Calculated properties

r²SCAN run on Ca-Au-In compound Ca₃Au₂In₄ in No. 12 finished: abs. cross section per particle volume (small sphere in water, 400–700 nm) = 21 μm²/μm³, abs. cross section per particle volume (small sphere in water, 700–1350 nm) = 5.2 μm²/μm³